vdW-DF run on cubic H₆K₂Pt (No. 225) finished: Poisson's ratio (Voigt–Reuss–Hill average) = 0.267, speed of sound (longitudinal, polycrystalline) = 3.019 km s⁻¹, transverse acoustic velocity vT in polycrystalline form = 1.703 km s⁻¹, ΘD (elastic) = 225.3 K
MACE-MPA-0 (machine-learned potential) run on hexagonal HgS (No. 194) finished: ΔHf = 0.12 eV/atom; vs measured: HgS (phase not stated): formation enthalpy = -58.2 kJ/mol (298 K)
PBEsol run on hexagonal Al₃Ru₂ (No. 194) finished: ΔHf = -0.15 eV/atom
PET-OMat-S (machine-learned potential) run on monoclinic Al₅As₂InSb₄ (No. 8) finished: average volume per atom = 28.8 Å^3/atom
PBE run on orthorhombic AuInO (No. 67) finished: a = 6.407 Å, cell parameter along the b axis = 8.479 Å, c-axis lattice parameter = 4.764 Å, crystal density = 8.412 g/cm3, mean nearest-neighbor separation = 2.157 Å
r2SCAN run on NaVO2 (R-3m) (remark: not the ground state) finished: net magnetization = 0.50 μB per atom
rev-vdW-DF2 run on orthorhombic Br₃Cl₃Ru₂ (No. 38), +2% strain applied along the [100] axis finished: DOS within ~0.2 eV of EF = 0.768 states/eV per atom, energy relative to the unstrained structure = 2.667 meV/atom, uniaxial stress (tension positive) = 1.842 GPa
PBE run on monoclinic B₈N₇P (No. 8), +0.8% strain applied along the [100] axis finished: energy relative to the unstrained structure = 0.926 meV/atom, uniaxial stress (tension positive) = 5.933 GPa
PW91 run on trigonal AlBi₄In₃ (No. 156) finished: computed VBM–CBM gap = 0.00 eV
LDA run on trigonal Bi₂GeSb₂Te₇ (No. 164) (remark: doubtful: it includes the strain energy of another functional's geometry) finished: ΔHf = -0.09 eV/atom
PBEsol run on Nb2W2As3P5 (Cm), +2% uniaxial strain along [010] (remark: doubtful: the average over energy may be far from the value at the Fermi level itself, and can even change the other way) finished: DOS within ~0.4 eV of EF = 0.306 states/eV per atom
SevenNet-l3i5 (machine-learned potential) run on TaWCN (Pmm2) finished: ΔHf = -0.51 eV/atom
PBEsol run on MgO₈Sn₆Zn, two-dimensional (2D) nanosheet (remark: doubtful) finished: a = 7.651 Å, cell parameter along the b axis = 15.28 Å
PBEsol run on Pt2GeSi (Pmn21), -0.5% biaxial strain in the (010) plane finished: a = 3.609 Å, cell parameter along the b axis = 5.744 Å, c-axis lattice parameter = 5.969 Å, crystal density = 13.18 g/cm3, mean nearest-neighbor separation = 2.461 Å, shortest center-to-vertex distance in the Pt coordination polyhedron = 2.422 Å
HSE06@PBE run on monoclinic Br₂Cl₂Nb (No. 8), pressure: 3 GPa finished: computed VBM–CBM gap = 1.63 eV
PBE+D3(BJ) run on trigonal Mo₂S₃Se (No. 156), (0001) biaxial strain, ε = -1.5% finished: a = 3.131 Å, c-axis lattice parameter = 12.30 Å, crystal density = 5.838 g/cm3, mean nearest-neighbor separation = 2.411 Å, shortest center-to-vertex distance in the Se coordination polyhedron = 2.511 Å, longest Se bond length in the first coordination shell = 2.511 Å
SCAN run on orthorhombic F₄PbSn (No. 20), +2% (010) biaxial strain, out-of-plane dimension fixed finished: computed VBM–CBM gap = 3.55 eV; vs measured: unstrained F4PbSn (fluorite, Fm-3m): band gap = 3.5 eV (quenched to room temperature)
PBEsol run on cubic perovskite NbO₃Sr (No. 221), (001) biaxial strain, ε = +1.2% (remark: doubtful) finished: energy relative to the unstrained structure = 4.409 meV/atom
EAM (force field) run on CoCu (C2/m), C2/m order finished: K0 = 137 GPa
PET-MAD-S 1.6 (machine-learned potential) run on GaS₂Tl, two-dimensional (2D) nanosheet, strained -1% along both in-plane axes (remark: without LO-TO splitting) finished: top zone-centre optical mode = 323 cm^-1
rev-vdW-DF2 run on trigonal S₄Se₄SiSn₃ (No. 164) finished: computed VBM–CBM gap = 0.29 eV
HSE06@PBE run on alpha-cristobalite O₂Si, -1.5% strain applied along the [001] axis finished: computed VBM–CBM gap = 7.34 eV; vs measured: unstrained O2Si (quartz, P3121): band gap = 9.0 eV (approximate)
revTPSS run on cubic LaNaO₆RuTa (No. 216) finished: computed VBM–CBM gap = 0.00 eV
TPSS run on TaNb5P6 (Pmm2) finished: DOS within ~0.4 eV of EF = 0.265 states/eV per atom